Simulation summary

We ran B1WC on a neutral missing lead atom (site 2 of 2) in Pb₃CdSeTe₃ (Pmmm, #47) (32 atoms/cell) (remark: doubtful) and found that its calculated widest gap near the Fermi level is 0.315 eV and its calculated gap between filled and empty levels is 0.315 eV. When MgGeAs₂ (I-42d, #122) is calculated with GW (G₀W₀@r2SCAN), the calculated widest gap near the Fermi level is 1.704 eV and the calculated gap between filled and empty levels is 1.704 eV. We ran HSE06 hybrid DFT on Sb substituting for S in Ba3Cr2S6 (R-3c) (1 in 24) (remark: not the ground state; doubtful) and found that its calculated widest gap near the Fermi level is 1.175 eV, its calculated gap between filled and empty levels is 1.175 eV, its net spin moment of the cell is 23 μB and its largest spin moment on one atom is 3.266 μB. When a neutral missing aluminum atom (site 2 of 2) in In₂AlN₃ (R3, #146) (24 atoms/cell) is calculated with HSE06 hybrid DFT, the calculated widest gap near the Fermi level is 0.367 eV, the calculated gap between filled and empty levels is 0.000 eV, the net spin moment of the cell is 3 μB and the largest spin moment on one atom is 0.698 μB.